Calculated properties

* tetragonal AgInSe2, (1 1 0) slab, 6.4 Å film: PBEsol E_vac − E_VBM 5.63 eV
* Hf2 Pt1 Se4 Te2, neutral Te-on-Se antisite (site 2 of 4) in a sheet, 27-atom cell: HISS (remark: doubtful) E_vac − E_VBM 5.44 eV
* CuBiO3, (001) film, about 13 Å thick (on the ordered crystal's own axes): r²SCAN E_vac − E_VBM 5.60 eV
* FrAuI2Cl (I4/mmm), (100) surface, 4.1 Å film: r²SCAN E_vac − E_VBM 5.73 eV
* ordered PbSe0.5Te0.5 (#12), (0 1 0) slab, 11.1 Å film: PBEsol E_vac − E_VBM 4.55 eV
* CuSn2GaO4 (C2/m), (100) surface, 5.6 Å film: mBEEF E_vac − E_VBM 4.82 eV
* ZrTi2SnSe8, neutral Se vacancy (next to 1 Sn and 2 Ti) in a sheet, 24-atom cell: mTASK (remark: doubtful) E_vac − E_VBM 5.69 eV
* Rb2CuAuCl6 (I4/mmm), (100) surface, 7.0 Å film: PBEsol E_vac − E_VBM 6.18 eV
* Ba1 Br3 Rb1 (#59), (1 0 0) slab, 4.9 Å film: HSE06 E_vac − E_VBM 7.23 eV
* SrNiF4, (010) film, about 7 Å thick (on the ordered crystal's own axes), with Br for the outermost F: PBEsol E_vac − E_VBM 6.47 eV
* S2 Si1 (#33), (1 1 0) slab, 13.9 Å film: GAM E_vac − E_VBM 6.27 eV
* CrPO5, N substituting for P in a sheet, 1 in 4: r²SCAN E_vac − E_VBM 7.56 eV
* Na2 Rb1 Se4 Ta1 (#121), (1 0 0) slab, 15.1 Å film: r2SCAN+D3(BJ) E_vac − E_VBM 6.10 eV
* Bi2 Ca1 O4 (#12), (0 0 1) slab, 6.1 Å film: WC E_vac − E_VBM 5.40 eV
* Al2 S3, ultrathin sheet: r²SCAN E_vac − E_VBM 7.20 eV
* K2 Na1 Nb1 Se4, (100)-oriented film, about 12 Å thick (on the ordered crystal's own axes), with S for the outermost Se: r²SCAN E_vac − E_VBM 5.82 eV